crystal  case  functional  shortest Si-O distance (center to ligand) [Å]  longest Si-O distance (center to ligand) [Å]  Si-H distance (center to ligand) [Å]  smallest H-Si-O angle [degrees]  largest H-Si-O angle [degrees]  O-Si-O angle [degrees]
gaseous Si(O)H(OH)  name: hydrido(hydroxo)oxosilicon  ωB97X-D3(BJ)  1.511  1.620  1.469  105  127  128